Calculated properties

Formula & Case & Theory & Smallest-magnitude principal value of the ¹⁷O hyperfine tensor [MHz] & ¹⁷O principal hyperfine coupling constant (middle by magnitude) [MHz] & Largest-magnitude principal value of the ¹⁷O hyperfine tensor [MHz] & Core-polarisation term of the isotropic ¹⁷O HFCC [MHz] \\
\hline
tetragonal GeO$_{2}$ & platinum at the germanium position (PtGe), charge +1, spin 1/2, about D2h symmetry, nucleus: O with 3 Ge at 1.88 to 1.90 Å, 3.92 Å from the atom with the most spin, mean of 8 alike & HSE06 & 0.70 & 0.78 & -3.08 & 0.91 \\